DFT results

According to r²SCAN+rVV10 with HSE06 band edges, a tin dioxide (100)/barium orthovanadate (01-12) stack has a hole barrier from SnO₂ into Ba₃V₂O₈ of -0.810 eV and an electron barrier from Ba₃V₂O₈ into SnO₂ of -3.30 eV.
At the r²SCAN+rVV10 with HSE06 band edges level, a zinc indium selenide (100)/potassium magnesium fluoride (100) stack shows a hole barrier from ZnIn₂Se₄ into KMgF₃ of 2.41 eV and an electron barrier from KMgF₃ into ZnIn₂Se₄ of -5.57 eV.